Within DFT-r2SCAN, BaCuGe (No. 194) is found to have an ab-plane electron-phonon resistivity at 300 K of 22.43 micro-ohm cm, a phonon contribution to the c-axis resistivity at 300 K of 114.9 micro-ohm cm, an electron-phonon coupling parameter of 0.450 and an electron mean free path at 300 K of 5.052 nm. Within DFT-r2SCAN, CsRb2InBr4 (No. 10) is found to have a unit cell dimension a of 8.499 angstrom, a lattice parameter b of 4.921 angstrom, a cell parameter along the c axis of 8.537 angstrom, a mass per unit volume of 3.640 g cm⁻³, a mean NN distance of 3.439 angstrom and a lattice parameter β (conventional cell) of 109.4 degrees. Within HLE17, Pb2SnS2Te (No. 156) is found to have a CBM effective mass of 0.21 m_e. Within DFT-HSE06, Mg2HfIn (No. 12) is found to have a theoretical band gap of 0.00 eV. Ti2VMoN2 (No. 44) was studied in DFT-PBEsol (remark: without LO-TO splitting), where its highest optical phonon frequency at Γ equals 681 cm-1. Ag2AuIn (P4/mmm) was studied in DFT-PBEsol, where its volume equals 17.8 Å³/atom. ordered Cs0.75Rb0.25HPo (No. 44) was studied in WC (remark: doubtful: it includes the strain energy of another functional's geometry), where its formation energy referenced to the Amm2 phases of RbHPo and CsHPo equals 1.929 meV atom⁻¹. Within vdW-DF, LiCuGa2Se4 (No. 82) (uniaxial strain ∥ [110]: -0.75%) is found to have a volume of 24.9 Å³/atom. Within DFT-r2SCAN, TlMgGaCl6 (No. 149) is found to have a harmonic average of the effective mass of holes over crystal directions of 0.736 m_e. Within SCAN, HgB2C8N8 (No. 164) (-3% (0001) biaxial strain) is found to have a theoretical band gap of 4.93 eV. Within r²SCAN+D3(BJ), Hf2VC (No. 194) is found to have an electronic density of states near the Fermi level (within about 0.2 eV) of 0.765 states/eV per atom, a spin polarization near EF of 23.64 % and a largest local magnetic moment (spin contribution) of 1.790 μB. Within DFT (LDA), Ti8Al2BiSb (No. 2) is found to have an electronic density of states near the Fermi level (within about 0.4 eV) of 0.946 states/eV per atom.